Calculated properties

51R-silicon carbide by DFT (PBEsol) => E_f -0.3 eV per atom [observed: SiC (3C, F-43m): formation enthalpy -62.7 kJ/mol (298 K)]
B3PAsSb (space group Imm2) by DFT (LDA) => E_f 0.1 eV per atom